Computed values

compound, case, functional, net magnetization [μ_B/atom]
TiVO₄, "(010)-oriented film, approximately 8 Å in thickness, {100}-oriented in the parent tetragonal frame, sulfur in place of the outermost oxygen", HSE06 hybrid DFT, 0.17